DFT results

orthorhombic HfSi (hafnium monosilicide) [No. 62], 0.2 at% Hf above stoichiometry by PBEsol + dilute-defect thermodynamics (remark: the same calculation in r2SCAN missed its lab check on diffusion in compounds; a lower path may exist) => E_a,eff for V_Hf-mediated diffusion along [001] at 300 °C (formation + migration) 8.46 eV, Arrhenius activation energy of D_c for the Si antisite-vacancy pair at 300 °C, including defect formation and migration 14.47 eV, effective activation energy for divacancy-mediated diffusion along the c axis at 300 °C (formation + migration) 6.17 eV, effective activation energy of Hf interstitial diffusion along the c axis at 300 °C (formation + migration) 7.33 eV